DFT results

Formula  Space group  Functional  Remark  Mixing enthalpy with respect to R-3m TaSe2 and R-3m NbSe2 [meV per atom]
Ta3NbSe8  R-3m  r²SCAN+rVV10  doubtful: it includes the strain energy of another functional's geometry  -2.123